Calculations on Ba2 O6 Ta1 Y1 (Fm-3m) with r2SCAN (remark: has imaginary modes; without LO-TO splitting) yield a highest phonon wavenumber at q = 0 (without LO–TO splitting) of 826 cm^-1.

With r2SCAN, we obtain for Cu2 Hf1 Mn1 S4 (I-42m) (remark: without LO-TO splitting) a highest phonon wavenumber at q = 0 (without LO–TO splitting) of 370 cm^-1.